| crystal | symmetry | system | method | calculated widest DOS gap near the Fermi level EF [eV] | calculated energy gap between occupied and unoccupied states [eV] | experiment |
|---|---|---|---|---|---|---|
| InAl3N4 | Pm | C(N) center (site 4 of 4), 6.25% C-doped | r²SCAN+rVV10 | 1.232 | 0.867 | - |
| In7P6Sb | P1 | - | HSE06 | 0.776 | 0.776 | - |
| wurtzite silicon carbide | - | Pd(Si) center, 1 out of 24 | GGA-PBEsol | 1.080 | 0.188 | undoped SiC (2H, P63mc): band gap 3.3 eV (indirect) |
| Cr2TiO4 | C2/c | - | GGA-PBEsol | 0.618 | 0.618 | - |